We ran r²SCAN+rVV10 on Ta2NaO4Cl3 (I4/mmm) and found that its volume is 18.4 Å³/atom.
When CrVO4 (Cc) is calculated with DFT (PBE), the density is 4.58 g/cm³ and the cohesive energy is 5.82 eV/atom.
When YAlWO6 (P312) is calculated with DFT (r2SCAN), the shear modulus is 80 GPa and the Young's modulus is 208 GPa.
When α-gallium germanium telluride is calculated with r²SCAN+rVV10, the density is 5.39 g/cm³, the energy above competing phases is -1 meV/atom and the cohesive energy is 3.48 eV/atom. In the lab, GaGeTe (R-3m) shows a density of 5.3 g/cm³ (rhombohedral, directly measured, below X-ray density).
We ran hybrid DFT (HSE06) on W2In2Ba3O12 (P-4m2) and found that its calculated least direct gap is 4.51 eV.
When Cs2InAlH6 (Cmcm) is calculated with hybrid DFT (HSE06), the calculated least direct gap is 1.38 eV.
When PtFe3 (Pm-3n) is calculated with DFT (PBE), the formation energy is -0.09 eV/atom.
We ran DFT (r2SCAN) on Hf3Pd2 (I4/mmm) (no spin) and found that its bulk modulus is 135 GPa.
We ran DFT (r2SCAN) on Fe3Ba3O7 (C2/c) and found that its volume is 15.1 Å³/atom.
We ran DFT (r2SCAN) on Cr2Mn2NiO8 (C2/m) and found that its formation energy is -1.97 eV/atom.
We ran RPBE on Ir2Os2Ni (I4/mmm) (compare: elements) and found that its band gap in RPBE is 0.00 eV.
When perovskite sodium trifluorozincate is calculated with hybrid DFT (HSE06), the calculated least direct gap is 6.39 eV.